Simulation summary

Task: estimate the DFT (r2SCAN) result for Sn3Ge2Si9 [No. 160].
Answer: mean density of states in a window of roughly ±0.4 eV centred on EF 0.120 states/eV per atom

Task: estimate the DFT (PBEsol) result for Fe9CoPd2 [No. 123] (+0.75% biaxial strain parallel to (001)).
Answer: mean density of states in a window of roughly ±0.4 eV centred on EF 0.859 states/eV per atom, spin polarisation near the Fermi level -44.89 %, maximum spin magnetic moment on a single atom 2.810 Bohr magnetons, strain energy per atom 0.479 meV/atom and mean in-plane stress (negative in compression) 0.927 GPa